DFT results

MnIr₃ intermetallic (Pm3̄m, cubic), (111) slab, slab thickness = 4.4 Å by DFT-r2SCAN -> magnetic moment 0.87 Bohr magnetons per atom
TiPt₃SSe₇ (Cm, monoclinic), neutral selenium vacancy (VSe) (site 3 of 7), relative to the pure elements, supercell of 24 atoms by rVV10 (remark: doubtful: it relaxed to a cell whose proportions differ from the given one's by over 8%) -> defect formation energy 1.68 eV
Sn3Pb (I-42d) by DFT-HSE06 (remark: doubtful: the k-mesh, or the interpolation on it, may be too coarse) -> D(E) averaged from about 0.4 eV below to about 0.4 eV above EF 0.438 states/eV per atom
kesterite Cu₂ZnSnS₄, selenium incorporated on the zinc sublattice (SeZn), on 1 of 4 sublattice sites by DFT-HSE06 -> ΔE_sub 3.91 eV